DFT results

[GGA-PBEsol] intermetallic Zr2Zn [I4/mmm]: lowest optical phonon at the zone centre (negative if imaginary) = 149.1 cm⁻¹
[SevenNet-0+D3(BJ) (machine-learned potential)] Rb3Al2GaBi3H3 [R3]: lowest optical phonon at the zone centre (negative if imaginary) = 43.21 cm⁻¹
[PET-OMat-S (machine-learned potential)] Mg3PCl3 [Pm-3m]: lowest optical phonon at the zone centre (negative if imaginary) = 86.68 cm⁻¹, mean lattice thermal conductivity at 300 K = 3.106 W/(m K), mean lattice thermal conductivity at 300 K with a single isotope of each element = 3.140 W/(m K)
[PET-MAD-S 1.6 (machine-learned potential)] Ag5Al [P4/mmm], at 6 GPa: lowest optical phonon at the zone centre (negative if imaginary) = 70.10 cm⁻¹
[GGA-PBEsol] intermetallic RhCuGa2 [I-4m2]: lowest optical phonon at the zone centre (negative if imaginary) = 89.96 cm⁻¹
[MACE-MPA-0 (machine-learned potential)] TaAs (tantalum arsenide) [I41md], under +1.5% shear between [001] and [110]: lowest optical phonon at the zone centre (negative if imaginary) = 112.1 cm⁻¹
[GGA-PBEsol] SrSnZnSb2 (strontium tin zinc antimonide) [Cmc21]: lowest optical phonon at the zone centre (negative if imaginary) = 42.08 cm⁻¹
[r2SCAN+rVV10] HfTi2S2Se4 [P3m1], at the lattice parameters of HfSn2S2Se4: lowest optical phonon at the zone centre (negative if imaginary) = 13.75 cm⁻¹
[GGA-PBEsol] BaCo2Ge2 (barium cobalt germanide) [I4/mmm], at the lattice parameters of CaCo2Ge2: lowest optical phonon at the zone centre (negative if imaginary) = 154.6 cm⁻¹
[GGA-PBEsol] intermetallic TiPd4 [I4/m], at the lattice parameters of CrPd4: lowest optical phonon at the zone centre (negative if imaginary) = 132.5 cm⁻¹
[r2SCAN meta-GGA] TlKCl2 (thallium potassium chloride) [R-3m]: lowest optical phonon at the zone centre (negative if imaginary) = 50.79 cm⁻¹
[GGA-PBEsol] AuSn2Sb (gold tin antimonide) [R-3m], +3% biaxial (0001) strain at constant perpendicular cell length: lowest optical phonon at the zone centre (negative if imaginary) = 61.07 cm⁻¹